{"formula": "MoO2I adsorbed on Si-terminated tetragonal MoSi2(112)", "xc": "rev-vdW-DF2", "remark": "the surface itself rearranges", "zero-point energy change on adsorption (ΔZPE) [eV]": 0.04, "q_Bader(ads) [e]": -1.75, "ΔΦ (after minus before adsorption) at one adsorbate per 1.24 nm² [eV]": 0.56, "top harmonic vibrational frequency of the adsorbed species [cm^-1]": 603}
{"formula": "MeCpH adsorbed on Ru(0001)", "case": "MeCpH: 1-methylcyclopentadiene", "xc": "rev-vdW-DF2", "zero-point energy change on adsorption (ΔZPE) [eV]": -0.02, "q_Bader(ads) [e]": -0.32, "ΔΦ (after minus before adsorption) at one adsorbate per 1.02 nm² [eV]": -1.05, "top harmonic vibrational frequency of the adsorbed species [cm^-1]": 3077}
{"formula": "Ni(tmeda)Cl2 adsorbed on Al/Ni-terminated NiAl(110)", "case": "tmeda: tetramethylethylenediamine", "xc": "rev-vdW-DF2", "zero-point energy change on adsorption (ΔZPE) [eV]": -0.03, "q_Bader(ads) [e]": -0.66, "ΔΦ (after minus before adsorption) at one adsorbate per 1.64 nm² [eV]": -1.48, "top harmonic vibrational frequency of the adsorbed species [cm^-1]": 3055}
{"formula": "AlHCl2 on Al-terminated θ-CuAl2(001)", "xc": "rev-vdW-DF2", "zero-point energy change on adsorption (ΔZPE) [eV]": 0.03, "ΔΦ (after minus before adsorption) at one adsorbate per 1.46 nm² [eV]": 0.47, "top harmonic vibrational frequency of the adsorbed species [cm^-1]": 1305}
{"formula": "AlBrI2 on Al-terminated Al3Ti(110)", "xc": "rev-vdW-DF2", "zero-point energy change on adsorption (ΔZPE) [eV]": 0, "q_Bader(ads) [e]": -1.21, "ΔΦ (after minus before adsorption) at one adsorbate per 1.4 nm² [eV]": 0.35, "top harmonic vibrational frequency of the adsorbed species [cm^-1]": 267}
{"formula": "SiCl4* on the Si-terminated RhSi(011) surface (MnP structure type, axes b < a < c)", "xc": "rev-vdW-DF2", "zero-point energy change on adsorption (ΔZPE) [eV]": 0.02, "q_Bader(ads) [e]": -0.04, "ΔΦ (after minus before adsorption) at one adsorbate per 1.58 nm² [eV]": -0.11, "top harmonic vibrational frequency of the adsorbed species [cm^-1]": 590}
{"formula": "BH2F(ads) on Mo(110)", "xc": "rev-vdW-DF2", "zero-point energy change on adsorption (ΔZPE) [eV]": 0.02, "q_Bader(ads) [e]": -0.72, "ΔΦ (after minus before adsorption) at one adsorbate per 1.12 nm² [eV]": 0.02, "top harmonic vibrational frequency of the adsorbed species [cm^-1]": 1835}
{"formula": "AlCl adsorbed on Al/Sc-terminated Al3Sc(111)", "xc": "rev-vdW-DF2", "zero-point energy change on adsorption (ΔZPE) [eV]": 0.04, "q_Bader(ads) [e]": -0.18, "ΔΦ (after minus before adsorption) at one adsorbate per 1.16 nm² [eV]": 0.50, "top harmonic vibrational frequency of the adsorbed species [cm^-1]": 514}